crystal  case  method  remark  E − E_rutile [meV per formula unit]
brookite TiO2 with 2 Si for Ti in 8 formula units  one quasi-random cell, stress-free  HSE06 on r2SCAN+rVV10 geometries  the same calculation in r2SCAN+rVV10 missed its lab check; these methods wrongly put other TiO2 phases below rutile; the brookite cell's phonons weren't tested  -32.3
Y/W co-substituted anatase TiO2 with 2 Y and 1 W on the Ti sublattice per 8 f.u.  lowest arrangement found, stress-free  DFT-PBEsol  the same calculation in r2SCAN+rVV10 missed its lab check; the anatase cell is partly reconstructed; these methods wrongly put other TiO2 phases below rutile  -104.0
TiO2 (anatase, 8 f.u.) with Ca on 1 of the Ti sites and F on 2 of the O sites  lowest arrangement found, stress-free  DFT (LDA)  the same calculation in r2SCAN+rVV10 missed its lab check; these methods wrongly put other TiO2 phases below rutile  -37.5
anatase TiO2 with 2 Bi for Ti and 1 O vacancy in 8 formula units  lowest arrangement found, stress-free  DFT (LDA)  the same calculation in r2SCAN+rVV10 missed its lab check; the anatase cell is probably only metastable; these methods wrongly put other TiO2 phases below rutile  -106.0
α-PbO2-type TiO2 supercell (8 formula units) containing 4 Ce on the Ti sublattice  one quasi-random cell, stress-free  DFT (LDA)  the same calculation in r2SCAN+rVV10 missed its lab check; the rutile cell is partly reconstructed; the α-PbO2-type cell is probably only metastable; the α-PbO2-type cell is partly reconstructed; these methods wrongly put other TiO2 phases below rutile; the α-PbO2-type cell's phonons weren't tested  -167.1
brookite TiO2 with 2 Bi for Ti and 1 O vacancy in 16 formula units  lowest arrangement found, stress-free  r2SCAN+rVV10  this method missed its lab check; the rutile cell can't hold a distortion that may lower it; these methods wrongly put other TiO2 phases below rutile; the brookite cell's phonons weren't tested  -48.3
TiO2 (anatase, 8 f.u.) with P on 1 of the Ti sites and N on 1 of the O sites  lowest arrangement found, stress-free  DFT (LDA)  the same calculation in r2SCAN+rVV10 missed its lab check; these methods wrongly put other TiO2 phases below rutile  -53.4
α-PbO2-type (TiO2)_8 cell with 1 × Sr_Ti and 1 × V_O  lowest arrangement found, stress-free  HSE06 on r2SCAN+rVV10 geometries  the same calculation in r2SCAN+rVV10 missed its lab check; the α-PbO2-type cell is probably only metastable; the α-PbO2-type cell is partly reconstructed; these methods wrongly put other TiO2 phases below rutile; the α-PbO2-type cell's phonons weren't tested  17.6
α-PbO2-type TiO2 with 1 In and 1 P both substituting for Ti per 8 formula units  lowest arrangement found, stress-free  HSE06 on r2SCAN+rVV10 geometries  the same calculation in r2SCAN+rVV10 missed its lab check; these methods wrongly put other TiO2 phases below rutile; the α-PbO2-type cell's phonons weren't tested  -64.0
anatase TiO2:Sn (6 Sn_Ti per 8 f.u.)  one quasi-random cell, stress-free  DFT (LDA)  the same calculation in r2SCAN+rVV10 missed its lab check; these methods wrongly put other TiO2 phases below rutile  161.6
α-PbO2-type TiO2 with 1 Sc and 1 Ta both substituting for Ti per 8 formula units  lowest arrangement found, stress-free  r2SCAN+rVV10  this method missed its lab check; these methods wrongly put other TiO2 phases below rutile; the α-PbO2-type cell's phonons weren't tested  -33.6
α-PbO2-type TiO2 with 1 Sc and 1 Sb both substituting for Ti per 8 formula units  lowest arrangement found, stress-free  DFT (LDA)  the same calculation in r2SCAN+rVV10 missed its lab check; these methods wrongly put other TiO2 phases below rutile; the α-PbO2-type cell's phonons weren't tested  -25.3